Calculated properties

At the PBE+D3(BJ) level, a neutral S vacancy (site 1 of 3) in NbWS3Se [P3m1] (24-atom cell) (remark: doubtful) shows a density of states within about 0.4 eV of the Fermi level of 0.428 states/eV per atom. At the BLYP level, a Sc-on-Lu substitution in B2 IrLu (doped with 25% scandium) (remark: doubtful) shows a density of states within about 0.4 eV of the Fermi level of 0.434 states/eV per atom. According to DFT-PBE, tetragonal palladium monoselenide [P42/m] has a density of states within about 0.4 eV of the Fermi level of 0.251 states/eV per atom. At the GFN1-xTB (tight binding) level, orthorhombic ordered TiSe0.5S0.5 [Imm2] shows a density of states within about 0.4 eV of the Fermi level of 3.135 states/eV per atom. At the DFT-r2SCAN level, tetragonal Mo-Cu-Ni-Al compound Mo2CuNiAl8 [P4/mmm] shows a density of states within about 0.4 eV of the Fermi level of 0.179 states/eV per atom, a highest zone-centre vibration of the computed cell of 426.7 cm⁻¹ and an energy of mixing from MoCuAl4 and MoNiAl4 in the I4/mmm structure of -16.05 meV/atom. At the DFT-PBEsol level, orthorhombic Cd2PbSn5Se2Te6 [Fmmm] shows a density of states within about 0.4 eV of the Fermi level of 0.172 states/eV per atom and an energy of mixing from Pb3CdSeTe3 and Sn3CdSeTe3 in the Pmmm structure of -1.774 meV/atom. At the WC level, orthorhombic ordered Ta0.25Nb0.75S2 [Cmmm] shows a density of states within about 0.4 eV of the Fermi level of 0.526 states/eV per atom. At the DFT-PBEsol level, Zn substituting for Ni in PtNiGe [I-4m2] (20% Zn) shows a density of states within about 0.4 eV of the Fermi level of 0.381 states/eV per atom. According to rVV10, cubic MgCNi3 [Pm-3m] (remark: doubtful) has a density of states within about 0.4 eV of the Fermi level of 0.667 states/eV per atom. According to GFN1-xTB (tight binding), Si4Ge3C [P-43m] has a density of states within about 0.4 eV of the Fermi level of 0.155 states/eV per atom. According to DFT-PBE, tetragonal Fe-Co-Ni compound Fe4Co3Ni [P4/mmm] has a density of states within about 0.4 eV of the Fermi level of 0.938 states/eV per atom, a spin polarisation near the Fermi level of -66.69 %, a shear modulus (Hill average) of 67.13 GPa, a Young's modulus (Hill average) of 179.6 GPa, an elastic constant C11 of 222.3 GPa and an elastic constant C12 of 169.9 GPa. According to DFT-r2SCAN, a neutral Nb-on-Sb antisite in cubic niobium bismuth antimonide (Nb6BiSb) [Pm-3] (32-atom host supercell) has a density of states within about 0.4 eV of the Fermi level of 0.649 states/eV per atom. At the DFT-PBE level, orthorhombic ordered Hf0.5Ti0.5VO4 [C222] shows a density of states within about 0.4 eV of the Fermi level of 0.419 states/eV per atom, a spin polarisation near the Fermi level of 94.95 % and a largest spin moment on one atom of 1.115 μB. According to SCAN, orthorhombic tantalum titanium silicide (TaTi3Si4) [Pmmm] has a density of states within about 0.4 eV of the Fermi level of 0.539 states/eV per atom. According to DFT-PBE, a Cd-on-Al substitution (3-fold site) in rhombohedral nickel trialuminide [R-3m] (doped with 3.7% cadmium) has a density of states within about 0.4 eV of the Fermi level of 0.353 states/eV per atom. At the DFT-PBEsol level, hexagonal close-packed osmium (remark: doubtful) shows a density of states within about 0.4 eV of the Fermi level of 0.562 states/eV per atom.